Calculated properties

F2H4K2MgZn (space group I4/mmm) by DFT-r2SCAN (remark: doubtful: the cell and its end members may not have kept one structure) → energy of mixing from MgK2ZnF6 and MgK2ZnH6 in the Fm-3m structure -8.610 meV/atom